Calculated properties

- Ni3Pt3Ge2Si in Pm, No. 6, biaxial ε∥ = -4.5%, (001) plane: LDA N(E) within ~0.2 eV of EF 0.257 states/eV per atom
- SbNbO4 in Pna21, +1% biaxial strain in the (001) plane, other dimensions held: MACE-MPA-0 (machine-learned potential) (remark: doubtful) energy difference ΔE with respect to the unstrained lattice 1.274 meV/atom, mean in-plane stress (negative in compression) 1.516 GPa
- Ag2Na in Fd-3m, No. 227: r2SCAN wavenumber of the lowest-lying optical phonon at the Brillouin zone centre (negative if imaginary) 59.19 cm⁻¹
- AlB2-type yttrium disilicide: PBEsol (ρλ)_ab 6.794 10⁻¹⁶ Ω m², product of resistivity and electron mean free path along the c direction 11.11 10⁻¹⁶ Ω m²
- AgLaOSe in P3m1, No. 156: SevenNet-l3i5+D3(BJ) (machine-learned potential) wavenumber of the lowest-lying optical phonon at the Brillouin zone centre (negative if imaginary) 39.43 cm⁻¹
- WMnF6 in R-3, No. 148: PBE enthalpy of formation -2.35 eV per atom
- In2PSb in R3m, No. 160: PW91 computed Eg 0.00 eV
- MgCuSe2 in R3m, No. 160, [0001] axis strained by +2%, remaining dimensions unchanged: PET-OMat-S (machine-learned potential) energy difference ΔE with respect to the unstrained lattice 2.234 meV/atom, σ_uniaxial (tensile > 0) 1.460 GPa